Simulation summary

Crystal, Symmetry, Case, Method, Remark, Mean atomic volume [A^3/atom]
monoclinic ordered Ge₁.₂₅Si₁.₇₅C, #6, external pressure of 15 GPa, GFN1-xTB (tight binding), -, 15.0
monoclinic S₃SeWZr, #6, uniaxially strained by +1.5% along [001], r2SCAN+rVV10, -, 20.8
orthorhombic ordered Sn₀.₁Ge₀.₁Si₀.₈, #44, -, HSE06 hybrid DFT, -, 21.6
trigonal S₇Sn₃TeTi, #156, uniaxially strained by +2.4% along [11-20], r2SCAN+rVV10, -, 23.5
tetragonal CuSb₂Sn, #122, external pressure of 1.5 GPa, PET-MAD-S 1.6 (machine-learned potential), -, 28.7
tetragonal CrZn, #123, -, r2SCAN meta-GGA, not the ground state; doubtful, 12.3
orthorhombic Al₅Co₃GeNi₃, #35, -, DFT (PBEsol), -, 11.6
monoclinic CdHg₃S₃Se₃Zn₂, #8, -, MACE-MPA-0 (machine-learned potential), -, 26.3